At the r2SCAN+rVV10 level, Y2BiO5 (yttrium bismuth oxide) [P21/c, No. 14] shows a net moment of 0.00 μB/atom. According to r2SCAN+U, YFeSc2O6 (yttrium iron scandium oxide) [Pc, No. 7] has a net moment of 0.00 μB/atom. At the DFT-r2SCAN level, Mn4Ir3Ga intermetallic [I-4m2, No. 119] shows a net moment of 0.00 μB/atom. According to DFT-r2SCAN, Ga4O3 [P212121] has a net moment of 0.00 μB/atom. According to r2SCAN+rVV10, CaLa2As2Te [P3m1, No. 156] has a net moment of 0.00 μB/atom. At the DFT-HSE06 level, ScOsO4 (scandium osmium oxide) [I-4m2, No. 119] shows a net moment of 0.00 μB/atom. According to r2SCAN+rVV10, Sc8Zr3S13 (scandium zirconium sulfide) [P-1, No. 2] has a net moment of 0.00 μB/atom. At the r2SCAN+rVV10 level, CrHfTiO7 (chromium hafnium titanium oxide) [R-3m, No. 166] shows a net moment of 0.00 μB/atom. According to DFT-r2SCAN, BaIr5B3 (barium iridium boride) [C2, No. 5] has a net moment of 0.00 μB/atom. At the DFT-r2SCAN level, Co3Ni4Pt [P4/mmm] shows a net moment of 1.17 μB/atom. According to r2SCAN+U, IrV2O5 (iridium vanadium oxide) [Pm, No. 6] (remark: the magnetic order is undecided) has a net moment of 0.26 μB/atom. At the DFT-r2SCAN level, Ca3NbO6 [R-3] (remark: the magnetic order is undecided) shows a net moment of 0.10 μB/atom. At the DFT-r2SCAN level, YCu5O4 [P2/c] shows a net moment of 0.00 μB/atom. At the DFT-r2SCAN level, Mn3Pd [Pmmn] shows a net moment of 0.00 μB/atom. At the DFT-r2SCAN level, W2FeSn intermetallic [P2/m, No. 10] (remark: the magnetic order is undecided) shows a net moment of 0.60 μB/atom. According to r2SCAN+U+rVV10, CrVF8 (chromium vanadium fluoride) [C2/m, No. 12] has a net moment of 0.10 μB/atom. According to HSEsol, Mg2SnGeP4 [I-4] has a net moment of 0.00 μB/atom. According to DFT-r2SCAN, ThMnFeAl2 intermetallic [I-4m2, No. 119] has a net moment of 0.26 μB/atom. According to r2SCAN+U, Ni3ZrO5 (nickel zirconium oxide) [Cmcm, No. 63] has a net moment of 0.00 μB/atom. According to DFT-r2SCAN, GaSi5 [Pm-3n] has a net moment of 0.00 μB/atom. According to DFT-r2SCAN, La3Th4Ga3 [Im-3m] (remark: the magnetic order is undecided) has a net moment of 0.16 μB/atom. According to DFT-r2SCAN, hollandite titanium dioxide [I4/m, No. 87] has a net moment of 0.00 μB/atom. At the DFT-r2SCAN level, Sc2Ga3N5 (scandium gallium nitride) [P2/m, No. 10] shows a net moment of 0.00 μB/atom. According to DFT-r2SCAN, Sr3SnOS4 [Cm, No. 8] has a net moment of 0.00 μB/atom.